Q: What does r²SCAN give for the (110) surface plane of monoclinic RbSbO2 (space group C2/c) (outermost layer Rb, subsurface O)?
A: The surface energy is 0.24 J/m2.